Calculated properties

the study of a defect (r²SCAN, against HSE06's band edges, with one trapped carrier's self-interaction removed) gives B on Si's site in CaSiN2 [Pbca] an E_f(defect) at E_F = (E_V + E_C)/2 for the most favorable chemical potentials of 1.86 eV.
r2SCAN gives a Ni5La9O19(100) slab [Fmm2] (remark: may be polar) a surface energy γ of 1.81 J/m².
an optimally tuned hybrid with spin-orbit coupling predicts that Al2MgGeN4 [I-42m] has a computed E_gap of 5.32 eV.
r2SCAN gives NdPdSn [P-62m] a mean atomic volume of 23.1 Å^3/atom.
r2SCAN gives α-AlCaF5 [C2/c] a net spin moment of 0.00 μB/atom.
r2SCAN predicts that Ag4Cu3 [I4/mmm] has a formation energy from the elements of 0.05 eV atom⁻¹.
r²SCAN+rVV10 gives InHgCuTe3 [C222] a mass density of 6.72 g/cm³, an energy relative to competing phases of 2 meV/atom and a cohesive energy (E_coh) of 2.78 eV atom⁻¹.
r²SCAN+rVV10 predicts that InCu3 [P6_3/mmc] has a net spin moment of 0.00 μB/atom.
r2SCAN gives the (100) surface of YZr3N4 [Pm-3m] a surface energy γ of 1.37 J/m².
r²SCAN+rVV10 gives AlLaGe [I4_1md] an elongation of the equilibrium crystal habit of 1.04, a Wulff shape flatness of 1, a Wulff-shape surface energy Σγ_hkl A_hkl/ΣA_hkl of 1.16 J/m², a 5 nm particle formation energy of -0.600 eV atom⁻¹ and an ECS sphericity of 0.95.
r2SCAN predicts that a Nb2Bi2SrO9(011) slab [Cmc2_1] (remark: perhaps lowered by a distortion) has a surface energy γ of 0.95 J/m².
r2SCAN gives Pt3Sr2 [R-3m] a net spin moment of 0.00 μB/atom.
r2SCAN gives a NbTaTi(010) slab [Fmm2] a surface energy γ of 2.20 J/m².
r2SCAN predicts that Nb3Ge2 [P6_3/mcm] has a mass density of 8.39 g/cm³, an energy relative to competing phases of 31 meV/atom, a cohesive energy (E_coh) of 5.92 eV atom⁻¹ and an electronic DOS g(E_F) of 0.51 per eV per atom.
r2SCAN predicts that a D019 PtCo3(0001) slab (remark: on (0001), C next to Co and Pt, O to Co) has an E_a(CO2(g) dissociative adsorption, r2SCAN) of 0.304 eV.
r²SCAN+rVV10 gives HgAg2Ca2 [C2/m] a computed E_gap of 0.00 eV.
G0W0@r²SCAN, before the exciton predicts that Ta7YO19 [P-6c2] has a computed fundamental gap from G0W0 without electron–hole interaction of 5.08 eV.
r2SCAN predicts that the (201) surface of La2Pd2Pb [P4/mbm] has a surface energy γ of 0.87 J/m².
r2SCAN gives Pd3MgO4 [Pm-3n] a mass density of 7.34 g/cm³, an energy relative to competing phases of 139 meV/atom, a cohesive energy (E_coh) of 4.21 eV atom⁻¹ and an electronic DOS g(E_F) of 0.13 per eV per atom.
a calculation of effective masses (r²SCAN on HSE06's structure, without spin-orbit coupling) predicts that NaScP2S6 [P-31c] has an energy of the lowest opposite-spin conduction state above the conduction band minimum of 0.00 eV, an energy separation to the next conduction band at the CBM of 0.04 eV, a minimum splitting between the top two valence bands near the VBM of 0.00 eV, a m_h* along the lightest direction of 1.46 m₀, a highest hole effective mass in any crystal direction of 25.57 m₀ and a splitting between the spin-up and spin-down valence band maxima of 0.00 eV.
r2SCAN predicts that Sn5Ni6Sc3 [Immm] has a computed E_gap of 0.00 eV.
r2SCAN gives HfSc4N5 [I4/m] a mass density of 6.26 g/cm³, an energy relative to competing phases of -1 meV/atom, a cohesive energy (E_coh) of 6.84 eV atom⁻¹ and an electronic DOS g(E_F) of 0.14 per eV per atom.
r2SCAN gives Au3RbGe2 [Pmmn] a minimum site-exchange energy of two unlike atoms of 1.14 eV.
r²SCAN, against HSE06's band edges gives a substitutional Zn dopant in Ge a deepest defect level measured from the nearest band edge of 0.26 eV.
r2SCAN gives a Ge3N4(0001) slab [P31c] a surface energy γ of 2.11 J/m².
r2SCAN predicts that TiNi2Rh [P4/mmm] has a mean atomic volume of 12.3 Å^3/atom.
r2SCAN gives Ta4BaO6 [P4/mmm] an elongation of the equilibrium crystal habit of 1, a Wulff shape flatness of 1.259, a fraction of the Wulff shape covered by the predominant {hkl} family of 37 %, a Wulff-shape surface energy Σγ_hkl A_hkl/ΣA_hkl of 1.50 J/m² and a 5 nm particle formation energy of -2.502 eV atom⁻¹.
r²SCAN+rVV10 predicts that CuTaF6 [R-3] has a shear modulus of 12 GPa and an E of 30 GPa.
HSE06 gives In2Bi2Se5 [P-3m1] a computed smallest valence-to-conduction band separation at the same k-point of 0.75 eV and a computed fundamental gap including spin–orbit effects of 0.14 eV.
r2SCAN gives a RuMgO4(111) slab [P2/c] a surface energy γ of 0.86 J/m².
r2SCAN gives a gamma-MoC(11-20) slab a work function Φ of 4.22 eV. Measurements on MoC (phase not stated) find a work function of 3.8 eV.
HSE06 gives CuYSrTe3 [Pnma] a computed E_gap of 1.25 eV.